DFT results

formula; space group; system; functional; remark; lattice thermal conductivity at 300 K (1e17 defects/cm³) [W/(m K)]; lattice thermal conductivity at 300 K (1e18 defects/cm³) [W/(m K)]; lattice thermal conductivity at 300 K (1e19 defects/cm³) [W/(m K)]; lattice thermal conductivity at 300 K (1e20 defects/cm³) [W/(m K)]
3C-carborundum; F-43m; Cd substitutional on Si (Cd_Si), charge -2, no free-carrier scattering; HSE06 (partly with r²SCAN force constants) + T-matrix and Boltzmann transport; "the same calculation in r2SCAN missed its lab check on dopants that give free carriers; the defect's scattering is probably a little low; may not be converged in the phonon mesh; from a small supercell, whose images affect the defect strongly"; 535; 503; 402; 209